Crystal, Space group, Case, Method, Result
wulfenite (MoPbO4), -, (1 1 2)-oriented surface, DFT (r2SCAN), surface energy 0.34 J/m2
FeLa2LiO6, "R-3, #148", -, r2SCAN+rVV10, magnetic moment per atom 0.00 Bohr magnetons per atom
In8Cd15Cu8BPS31, "P1, #1", -, r2SCANh, computed energy band gap 1.26 eV
Cu2La2Se3S, "P2_1, #4", -, hybrid DFT (HSE06), computed energy band gap 1.72 eV
TlSe2, "I4/mcm, #140", -, r2SCAN+rVV10, D_calc 7.41 g/cc; energy of cohesion 2.79 eV/atom; electronic density of states at the Fermi level N(E_F) 0.75 per eV per atom
Na2Ti5O11, C2/m, -, DFT (PBEsol), shear modulus 65 GPa; Young's modulus E 171 GPa
Sc12Co6Sn, Im-3, -, DFT (r2SCAN), shear modulus 44 GPa; Young's modulus E 112 GPa
LiCu4Sb, F-43m, -, DFT (r2SCAN), shear modulus 59 GPa; Young's modulus E 148 GPa
Ru11HClO47, "P1, #1", -, rev-vdW-DF2, magnetic moment per atom 0.00 Bohr magnetons per atom
Nb6Sr2BaF20, "C2/c, #15", -, DFT (PBEsol), D_calc 4.35 g/cc; decomposition energy (negative if stable) 22 meV/atom
Bi2BaS4(1 0 0) surface, "Pnma, #62", -, DFT (r2SCAN), surface energy 0.41 J/m2
Ra24Si8O41, "I4/m, #87", ISPIN = 1, DFT (r2SCAN), "computed smallest direct band-gap energy E_g,dir 3.93 eV"
BSI, "Pca2_1, #29", -, r2SCAN+rVV10, magnetic moment per atom 0.00 Bohr magnetons per atom
Ga4VTi3, "Pmma, #51", -, DFT (r2SCAN), shear modulus 79 GPa; Young's modulus E 195 GPa
half-Heusler SnAuSc, -, -, hybrid DFT (HSE06), computed energy band gap 0.31 eV
LaY2S4, Cmcm, -, DFT (r2SCAN), bulk modulus B_0 78 GPa
Gd7AlNbV7O32, Cm, -, hybrid DFT (HSE06), computed energy band gap 3.77 eV
Au3Ti3C2(0001) surface, "R-3m, #166", -, the study of adsorption in HSE06+D4 (starting from r2SCAN's structures), HSE06+D4 adsorption energy of oxygen 2.91 eV
TlV3S6, Cm, "(001) surface, another cut", DFT (r2SCAN), surface energy 0.17 J/m2
MoBiSrLiO6, "Pna2_1, #33", -, DFT (r2SCAN), bulk modulus B_0 36 GPa
Pd2Ti, "Immm, #71", -, DFT (r2SCAN), volume per atom 15.2 Å3/atom
Ir8MgBa7F48, "P1, #1", -, DFT (r2SCAN), bulk modulus B_0 37 GPa
Ti4Al2Bi, P4/nmm, -, DFT (PBEsol), D_calc 6.21 g/cc; decomposition energy (negative if stable) 33 meV/atom; electronic density of states at the Fermi level N(E_F) 1.03 per eV per atom
Na3B3Te2O12, Ia-3d, -, DFT (r2SCAN), D_calc 4.95 g/cc; decomposition energy (negative if stable) 131 meV/atom; energy of cohesion 4.80 eV/atom
V8GeSi9As6, "P4mm, #99", -, DFT (r2SCAN), D_calc 5.78 g/cc; decomposition energy (negative if stable) 48 meV/atom; energy of cohesion 4.60 eV/atom; electronic density of states at the Fermi level N(E_F) 0.35 per eV per atom
LiCu3, I4/mmm, (112) surface, DFT (r2SCAN), surface energy 1.22 J/m2
InYSe3(0 1 0) surface, "Cmc2_1, #36", -, r2SCAN+rVV10, IP 6.51 eV
CuIn2PS2, I-4m2, -, hybrid DFT (HSE06), "computed smallest direct band-gap energy E_g,dir 1.04 eV; computed electronic band gap E_g with SOC included 1.04 eV; D_calc 4.69 g/cc; decomposition energy (negative if stable) 15 meV/atom"
Cu8Ti6O3(2-1-11) surface, "P-3, #147", -, DFT (r2SCAN), surface energy 1.59 J/m2
YNaCs2H3F3, "R-3m, #166", -, DFT (r2SCAN), formation energy from the elements -1.97 eV/atom
Sr3B2N4, "P2_12_12_1, #19", -, DFT (r2SCAN), bulk modulus B_0 70 GPa
Ga2CoFe5, "P4/mmm, #123", -, DFT (r2SCAN), formation energy from the elements -0.14 eV/atom